[r2SCAN+rVV10] adsorbed rhodium cluster of 3 atoms on clean monoclinic ZrO2(-111), energetically best mounded or standing shape: minimum intra-cluster Rh-Rh bond length = 2.40 Å, shortest bond length to surface O = 2.07 Å, cluster net charge from Bader analysis = 0.06 e, cluster net spin magnetic moment from Hirshfeld analysis = 2.9 μ_B, adhesion energy from a single-point free-cluster reference at the supported geometry (positive if bound) = 4.62 eV
[r2SCAN+rVV10] a 4-atom Rh cluster on bare hexagonal La2O3(0001), lowest heaped or upright form: minimum intra-cluster Rh-Rh bond length = 2.43 Å, shortest bond length to surface O = 2.05 Å, cluster net charge from Bader analysis = -0.05 e, cluster net spin magnetic moment from Hirshfeld analysis = 0.1 μ_B, adhesion energy from a single-point free-cluster reference at the supported geometry (positive if bound) = 4.86 eV